Computed values

According to CCSD(T)//ωB97X-D3(BJ), the dissociative attachment process e + AsO₂F → F⁻ + AsO₂ in the gas phase (remark: not checked against measurements) has a minimum energy thermochemically required for the reaction at 0 K of 0.61 eV.
At the ωB97M-V//ωB97X-D3(BJ) level, the gas-phase ion-pair formation e⁻ + WF5(NH2) → WF4(NH2)⁺ + F⁻ + e⁻ (remark: not checked against measurements) shows a minimum energy thermochemically required for the reaction at 0 K of 9.53 eV.
At the r2SCAN-D4//ωB97X-D3(BJ) level, the gas-phase dissociative electron attachment e⁻ + GaMe2(SH) → GaMe2⁻ + SH (remark: not checked against measurements) shows a minimum energy thermochemically required for the reaction at 0 K of 2.86 eV.
According to CCSD(T)//ωB97X-D3(BJ), the gas-phase ion-pair formation e⁻ + AlMe(NCO) → Al(NCO)⁺ + CH3⁻ + e⁻ (remark: not checked against measurements) has a minimum energy thermochemically required for the reaction at 0 K of 10.56 eV.